Simulation summary

Formula, Method, Remark, Total dielectric constant (electronic + ionic)
glassy (Si₀.₅₅Ge₀.₄Ti₀.₀₅)O₂, DFT (r2SCAN), a learned potential made the glass, 4.96
glassy Al-Si-Ti-O (cation ratio Al:Si:Ti = 74:13:13), DFT (r2SCAN), a learned potential made the glass, 8.62
glassy Si-Ba-Al-Mg-O (cation ratio Si:Ba:Al:Mg = 54:23:12:11), DFT (r2SCAN), a learned potential made the glass, 7.54
"glassy Ge-Se-As-Sb (30 at.% Se, 28 at.% As and 5 at.% Sb, balance Ge)", DFT (r2SCAN), a learned potential made the glass, 21.3
amorphous Zr56Hf17Si17Y10 oxynitride with 15% N, DFT (r2SCAN), a learned potential made the glass, 19.4
glassy Al-Si-O (cation ratio Al:Si = 80:20), DFT (r2SCAN), a learned potential made the glass, 7.47
"glassy S-Sb-Se (14 at.% Sb and 10 at.% Se, balance S)", DFT (r2SCAN), a learned potential made the glass, 8.30
"glassy As-Te-Se (31 at.% Te and 29 at.% Se, balance As)", DFT (r2SCAN), a learned potential made the glass, 17.2
glassy Ti-Ta-O (cation ratio Ti:Ta = 80:20), DFT (r2SCAN), a learned potential made the glass, 30.3
glassy In-Zn-Sn-Mg-O (cation ratio In:Zn:Sn:Mg = 52:25:13:10), DFT (r2SCAN), a learned potential made the glass, 13.9
"glassy Se-Ge-Sb (38 at.% Ge and 19 at.% Sb, balance Se)", DFT (r2SCAN), a learned potential made the glass, 22.3
glassy Zr₂₂.₅Hf₅.₆Al₄.₂Si₂.₈O₅₇.₆N₇.₁, DFT (r2SCAN), a learned potential made the glass, 21.1
glassy Si-Zn-O (cation ratio Si:Zn = 74:26), DFT (r2SCAN), a learned potential made the glass, 5.17
amorphous Ta60Hf31Sc9 oxide, DFT (r2SCAN), a learned potential made the glass, 16.4
glassy Hf-Ta-Si-O (cation ratio Hf:Ta:Si = 52:30:18), DFT (r2SCAN), a learned potential made the glass, 14.9
glassy Si₂₃.₇B₁₇.₁O₃₁.₄N₂₇.₈, DFT (r2SCAN), a learned potential made the glass, 5.08